{"formula": "Al4ZrSiO10", "sg": "Amm2", "xc": "WC", "remark": "doubtful: it includes the strain energy of another functional's geometry", "energy of mixing from Al2SiO5 and Al2ZrO5 in the Cmcm structure [meV/atom]": 19.75}